free-standing (101)-cut membrane of rutile-structured GeO$_2$ (P42/mnm) comprising 6 cationic layers, 2×1 supercell, 2 NH$_3$ adsorbed on each surface per 46 Å² cell
functional: r2SCAN+rVV10
remark: not checked against measurements
average surface M–O_3c bond length: 1.93 angstrom
average net atomic charge (Bader) of surface oxygen with 3 cation neighbors: -1.28 e
average M–OH bond length for surface OH coordinated to 1 cation: 1.83 angstrom
net Bader charge averaged over surface OH units each bonded to 1 metal ion: -0.65 e

a free-standing (0001) film of 10 cation layers cut from wurtzite (P63mc) ZnO, 2×2 cell, with 1 × (O²⁻ added on the positive face and O²⁻ taken off on the negative face) per 36 Å² cell
functional: r2SCAN+rVV10
remark: not checked against measurements; the relaxation didn't fully converge
average bond length of 3-fold coordinated O at the positive polar surface: 1.98 angstrom
average Bader charge of O_3c on the P+ surface: -1.17 e
average bond length of 4-fold coordinated O at the positive polar surface: 1.99 angstrom
average Bader charge of O_4c on the P+ surface: -1.26 e